When the Ca2RuSi2(010) surface (C2/m, No. 12) (8.5 Å film) is calculated with r²SCAN+rVV10, the density of states within about 0.2 eV of the Fermi level is 0.442 states/eV per atom.
We ran HSEsol on the (100) surface of MgLaY (I4mm) (5.6 Å film) and found that its work function is 2.90 eV.
When the point defect Lu_{Pt} in moncheite (PtTe2) (1 in 9) is calculated with TASK, the density of states within about 0.4 eV of the Fermi level is 0.323 states/eV per atom.
When the (100) surface of GaMoO4F (P4/nmm) (13.6 Å film) is calculated with SCAN+rVV10, the ionization potential is 8.44 eV.